{"formula": "amorphous Si₄₄O₆₆ cell representing SiOₓ at x = 1.5", "case": "reaction Si-Si + HCl → Si-Cl + H-Si of one molecule with one Si-Si bond, cleaving one typical 2.31 Å bond, attacked Si center with 1 O and 3 Si ligands, leaving Si with 3 O and 1 Si, angles to the bond at the leaving atom 105°, 111° and 116°", "xc": "transition-state theory on r2SCAN+rVV10", "remark": "not checked against measurements; the glass is a bond-switching model; other bonds change too; may be several orders of magnitude too high; no tunnelling or back reaction", "log10 of the rate constant in s⁻¹ from the pre-reaction complex at 25 °C": -16.9, "reaction rate per bond at 25 °C in equilibrium with a gas reservoir at 1 bar (log10 of the value in s⁻¹)": -19.3}
{"formula": "uncovered amorphous InGaZnO₄", "case": "band of the umbrella of CH3 bonded to Al (the lower in wavenumber of 2 such; one mode per cell) at the reacting site before the step AlMe2* → AlMe* + Me* (earlier: AlMe3 monomer dissociates at its bond to Me), A_cell = 1.2 nm²", "xc": "DFT (PBEsol)", "remark": "such values missed their lab check in r2SCAN+rVV10; one small patch, and a learned potential made the glass", "band position (harmonic approximation) [cm⁻¹]": 1094}
{"formula": "gaseous InMe2(OtBu)", "case": "name: (tert-butoxo)dimethylindium", "xc": "binary-encounter-Bethe (BEB) theory on G0W0 levels//ωB97X-D3(BJ)", "remark": "not checked against measurements", "Maxwellian electron-impact ionization rate coefficient at T_e = 2 eV [m³/s]": 6e-16, "Maxwellian electron-impact ionization rate coefficient at T_e = 3 eV [m³/s]": 4.9e-15, "Maxwellian electron-impact ionization rate coefficient at T_e = 5 eV [m³/s]": 3.2e-14, "Maxwellian electron-impact ionization rate coefficient at T_e = 10 eV [m³/s]": 1.7e-13}
{"formula": "bare (110)-oriented Mo", "case": "band of the antisymmetric C-H stretch of CH3 bonded to N (2 modes per cell) at the reacting site after the step NMe2* → NMe* + CH3* (earlier: NMe2 is adsorbed alone), A_cell = 1.1 nm²", "xc": "rev-vdW-DF2", "remark": "such values missed their lab check in r2SCAN+rVV10; the product may have lower forms", "harmonic band position averaged over modes with intensities as weights [cm⁻¹]": 2960}
{"formula": "a Ge dangling bond (backed by three Ge) near the interface of GeO2 on Ge(001)", "case": "1.5 Å into the Ge from interface 2, total charge 0, reaction: Ge• + HF → Ge-F + H", "xc": "HISS", "remark": "one path at one site in one model; the released atom ends up bonded, not free; not checked against measurements", "initial-state energy, E_IS, with the lone neutral dangling bond and HF in the gas phase as the energy zero [eV]": -0.15, "transition-state energy, E_TS, with the bare neutral dangling bond and HF in the gas phase as the energy zero [eV]": 1.65, "E_FS − E(DB⁰) − E(HF, gas) [eV]": 1.03}
{"formula": "atomic N adsorbed on bare Ru(10-10)", "case": "coverage 1.09 per nm²", "xc": "vdW-DF2", "remark": "the same calculation in r2SCAN+rVV10 missed its lab check", "adsorption energy, negative when adsorption is favourable [eV]": -5.47, "energy of adsorption from half an isolated N₂ molecule [eV]": -0.36}
{"formula": "SiHCl₃ on unpassivated, bare Cu(100)", "case": "adsorbed without dissociation, 0.99/nm²", "xc": "vdW-DF2", "remark": "the same calculation in r2SCAN+rVV10 missed its lab check; at best metastable, as a reacted form is lower in r2SCAN+rVV10", "adsorption energy, negative when adsorption is favourable [eV]": -0.34}
{"formula": "wurtzite GaN with P on 2.08% of the anion sites", "case": "stress-free, Ga48PN47 cell, lowest unconstrained path found for polarization reversal in 48 formula units", "xc": "DFT (PBEsol)", "remark": "not checked against measurements", "ferroelectric switching barrier [meV per formula unit]": 109.8}
{"formula": "Cu3Al", "sg": "Pmmn", "case": "free-standing 0.49 nm diameter [010] nanowire, with the a axis shorter than b, 8 atoms per repeat, as Al2Cu6", "xc": "RPBE on rescaled r2SCAN geometries", "remark": "not checked against measurements; run without spin, though it may be magnetic", "formation energy per atom relative to the parent bulk crystal at 0 K [eV per atom]": 0.858, "energy relative to bulk, normalised to the nominal surface area (T = 0 K) [J/m²]": 1.33}
{"formula": "GaAs", "sg": "F4̄3m, No. 216", "case": "ordered alloy with Sb on 1 of 8 As sites, neutral Ga₈As₇Sb supercell, space group F4̄3m, uniaxial tension along [111], all other stress components relaxed", "xc": "r2SCAN meta-GGA", "lateral strain in the [11̄0] direction at 1% elongation [%]": -0.2, "lateral strain in the [11̄0] direction at 2.5% elongation [%]": -0.4, "lateral strain in the [11̄0] direction at 5% elongation [%]": -0.7, "lateral strain in the [11̄0] direction at 7.5% elongation [%]": -1.0, "lateral strain in the [11̄0] direction at 10% elongation [%]": -1.2, "lateral strain in the [11̄0] direction at 12.5% elongation [%]": -1.3}
{"formula": "hydroxylated monoclinic ZrO2(-111), with 4.5 bridging OH per nm²", "case": "band of the Zr-O stretch of O bonded to Hf and Zr (mixed with the antisymmetric Zr-O stretch of O bonded to Hf and three Zr; one mode per cell) at the reacting site after the step O-HfCl3* + H2O → O-HfCl2(OH)* + HCl (earlier: HfCl4 binds at O-H and loses Cl as HCl), 1.3 nm² cell", "xc": "r2SCAN+rVV10", "remark": "not checked against measurements; the product may have lower forms; less sure, as it couples to atoms that were held", "infrared intensity I_⊥ (per cell, field perpendicular to the surface plane) [km/mol]": 14}
{"formula": "Si₃N₄/GaN structure with polar interfaces", "case": "N atom (bonded to 4 Si at 1.77 to 1.96 Å; 3.4 Å from the defect's centre; 3.6 Å into the amorphous Si3N4 from the interface at the Ga face (0001) of GaN) at an N vacancy (charge +3; 5.3 Å into the amorphous Si3N4 from the interface at the N face (000-1) of GaN) in a stack", "xc": "PBEsol ΔSCF on HSE06 geometries", "remark": "atoms' shifts narrowly missed their lab check; one small model of the interface; includes a wider rearrangement of the stack", "N 1s chemical shift relative to the same atom in the absence of the defect [eV]": 2.25, "ΔE_B^initial(N 1s) vs. the same atom without the defect [eV]": 2.34, "N 1s chemical shift due to final-state effects, relative to the same atom in the defect-free system [eV]": -0.09}
{"formula": "sapphire (Al₂O₃)", "case": "germanium–germanium defect pair (Ge_{Al}–Ge_{Al}), charge +1, spin 1/2, about C3 symmetry, nucleus: Al with 6 O at 1.83 to 2.01 Å, 3.7 Å from the atom with the most spin, mean of 3 alike", "xc": "PBEsol on HSE06 geometries", "remark": "this charge is never the stable one", "²⁷Al quadrupolar coupling constant [MHz]": 2.56, "net spin within the atom's Voronoi cell [electrons]": 0.003}
{"formula": "SiH(OH)₂-SiH₃ + OH⁻ + N(CH₃)₄⁺ (aqueous Si–Si cleavage, Si cluster model)", "case": "3 more waters included explicitly, 1 mol dm⁻³ etchant with its components already associated, proceeds associatively", "xc": "r2SCAN-D4/SMD//B3LYP-D4", "remark": "this method missed its lab check; rough, as its top isn't a saddle", "Δ‡G at 25 °C (greatest increase from the reactants or any preceding local minimum) [kJ/mol]": 48.8, "log10 of the Eyring rate constant per bond (s⁻¹) at 25 °C and 1 M preassociated etchant": 4.3}
{"formula": "cubic diamond (C)", "case": "arsenic–beryllium defect pair (As_{C}–Be_{C}), global-minimum configuration found for each charge state", "xc": "HSE06 hybrid DFT", "shift of the defect formation energy on -1.5% hydrostatic volume change, q = +1, Fermi level pinned at the valence band maximum [meV]": 475, "shift of the defect formation energy on +1.5% hydrostatic volume change, q = +1, Fermi level pinned at the valence band maximum [meV]": -469, "change in defect formation energy at -2% biaxial strain in the (001) plane, most favorable orientation, charge state +1, Fermi level at the VBM [meV]": 1224, "change in defect formation energy at +2% biaxial strain in the (001) plane, most favorable orientation, charge state +1, Fermi level at the VBM [meV]": -884, "formation enthalpy change of the defect in charge state +1 with uniaxial loading along [110] to -1% strain, preferred orientation, Fermi energy at the valence-band edge [meV]": 185, "formation enthalpy change of the defect in charge state +1 with uniaxial loading along [110] to +1% strain, preferred orientation, Fermi energy at the valence-band edge [meV]": -338}
{"formula": "gas-phase dissociative electron attachment e⁻ + As(NH2)(OtBu)2 → As(NH2)(OtBu) + OtBu⁻", "xc": "r2SCAN-D4//ωB97X-D3(BJ)", "remark": "not checked against measurements", "thermochemical threshold at 0 K [eV]": 1.36}
{"formula": "the third transition state in the aqueous oxidation of the In-P bond of In(OH)2(H2O)-PH2 (a cluster model of InP) by Br2", "case": "3 further explicit waters, etchant at 1 mol/L, multistep oxidation; at this point: In-P breaks", "xc": "B3LYP-D4/C-PCM", "In–P distance to the leaving group [Å]": 3.479, "imaginary-mode frequency ν_i (magnitude) [cm⁻¹]": 52}
{"formula": "a single Pt adatom at a B step (with a triangular microfacet) of Hf(0001)", "xc": "transition-state theory on PBEsol", "remark": "the same calculation in r2SCAN+rVV10 missed its lab check on barriers", "edge-diffusion jump rate per path along the base of the step at 25 °C [s⁻¹]": 6.9e+08, "edge-diffusion jump rate per path along the base of the step at 100 °C [s⁻¹]": 3.1e+09, "edge-diffusion jump rate per path along the base of the step at 250 °C [s⁻¹]": 1.7e+10, "edge-diffusion jump rate per path along the base of the step at 400 °C [s⁻¹]": 4.5e+10}
{"formula": "cubic Y₂O₃", "case": "interstitial tin atom (Snᵢ), most stable configuration on the diffusion path", "xc": "DFT (PBEsol)", "remark": "not checked against measurements", "lowest principal value of the defect elastic dipole, q = +4, Fermi energy at the valence-band maximum (expansion positive) [eV]": 13.5, "middle of the three eigenvalues of the elastic dipole P, charge state q = +4, Fermi level pinned at the VBM, P > 0 for expansion [eV]": 13.5, "maximum principal elastic dipole, charge +4, E_F − E_VBM = 0 (positive for expansion) [eV]": 15.6}
{"formula": "the aqueous cleavage of the Si-C bond of Si(OH)3-CH3 (a cluster model of a low-k organosilicate) by F⁻", "case": "6 further explicit waters, etchant at 1 mol/L, associative path", "xc": "PBE0-D3(BJ)/SMD//B3LYP-D4", "remark": "this method missed its lab check", "Δ‡G at 25 °C (greatest increase from the reactants or any preceding local minimum) [kJ/mol]": 149.6, "log10 of the pseudo-first-order Eyring rate constant per bond in s⁻¹ at 25 °C and 1 mol/L etchant": -13.4}
{"formula": "4H-SiC", "case": "calcium-for-carbon substitution (Ca_{C}), 4H, Ca displaced from the h C lattice site, +3 charge state, 1 unpaired electron, no free-carrier scattering, defect density 1×10²⁰ /cm³, directional average", "xc": "PBEsol (partly with r2SCAN force constants) + T-matrix and Boltzmann transport", "remark": "the same calculation in r2SCAN missed its lab check on dopants that give free carriers; the defect's scattering is probably a little low; leaves out scattering by the defect's spin or reorientation; may not be converged in the phonon mesh; rough, as its electronic state depends on the k-points", "lattice thermal conductivity κ_L at 200 K [W m-1 K-1]": 200, "lattice thermal conductivity κ_L at 400 K [W m-1 K-1]": 99.1, "lattice thermal conductivity κ_L at 600 K [W m-1 K-1]": 72.1}
{"formula": "amorphous In-Ga-Zn oxide (In:Ga:Zn = 1:4:1)", "case": "Zn atom (bonded to 4 O; 3.94 Å from the defect) at an O vacancy (charge +2; the missing O was bonded to 2 Ga and 1 Zn; nearest metals Zn at 2.0 Å, Ga at 2.4 Å, Ga at 3.0 Å, Zn at 3.5 Å and In at 3.6 Å)", "xc": "HSE06 on r2SCAN geometries", "remark": "such values missed their lab check; a learned potential made the glass", "⁶⁷Zn quadrupolar coupling constant C_Q [MHz]": -20.1}
{"formula": "OH⁻ attack on the Si-Si bond of SiF₃-SiH₂CH₃ in aqueous solution (carbon-doped silicon cluster model)", "case": "3 additional explicit H₂O, etchant at 1 mol L⁻¹, associative reaction path", "xc": "ωB97M-V/SMD//B3LYP-D4", "remark": "this method missed its lab check; the change with temperature is unreliable", "Δ‡G at 80 °C (greatest increase from the reactants or any preceding local minimum) [kJ/mol]": 96.0, "log10 of the pseudo-first-order Eyring rate constant per bond in s⁻¹ at 80 °C and 1 mol/L etchant": -1.3}
{"formula": "a-InGaO (In:Ga = 1:5)", "case": "O atom (neighbours Ga at 1.89 Å (which has 5 O), Ga at 1.93 Å (5 O), In at 2.05 Å (5 O)), defect-free, quenched sample 3, rearranged to a lower-energy structure, broadened by 1 eV, energy axis aligned to the experimental ZnO peak", "xc": "LAK with a full core hole on r2SCAN geometries", "remark": "such values missed their lab check; a learned potential made the glass", "oxygen K-edge XAS onset (0.25 Mb cross-section threshold) [eV]": 532.24, "O K-edge XAS centroid (528–548 eV) [eV]": 539.15, "E_peak (O K-edge XAS, peak 1 of 3) [eV]": 534.2, "O K-edge XAS peak position (peak 2 of 3) [eV]": 539.2, "O K-edge absorption peak energy (3rd of 3 peaks) [eV]": 542.4}